Simulation summary

According to SevenNet-0 (machine-learned potential), a neutral potassium interstitial in orthorhombic ordered Rb$_{0.8}$K$_{0.2}$F in No. 71 (30-atom supercell, referenced to the pure elements) has a formation energy of -0.4 eV.
According to DFT (PBEsol), neutral tungsten on the vanadium site in orthorhombic Si$_6$V$_2$W in No. 21 (36-atom supercell, referenced to the pure elements) has a formation energy of 0.6 eV.
At the r2SCAN+SOC level, a neutral La vacancy in LaZn4 in Cmcm (30-atom cell, Zn-rich) (remark: doubtful: it includes the strain energy of another functional's geometry) shows a formation energy of 2.1 eV.
At the DFT (PBEsol) level, a neutral germanium antisite on the palladium site in SrPdRhGe2 in I-4m2, #119 (25-atom cell, from the pure elements) shows a formation energy of 1.3 eV.
At the r2SCAN meta-GGA level, a neutral aluminum-site vacancy in hexagonal AlHfPt in No. 190 (36-atom supercell, referenced to the pure elements) shows a formation energy of 2.8 eV.
According to BLYP, a neutral aluminum-site vacancy in rhombohedral AlO$_6$Pb$_2$Ta in No. 148 (40-atom supercell, referenced to the pure elements) (remark: doubtful: it includes the strain energy of another functional's geometry) has a formation energy of 12.2 eV.
At the r2SCAN+D3(BJ)+SOC level, a neutral Si vacancy in ScNb2Si2 in P4/mbm (30-atom cell, from the pure elements) shows a formation energy of 4.0 eV.
At the r2SCAN meta-GGA level, a neutral titanium-site vacancy in tetragonal C$_3$TiZr$_2$ in No. 139 (30-atom supercell, referenced to the pure elements) shows a formation energy of 8.7 eV.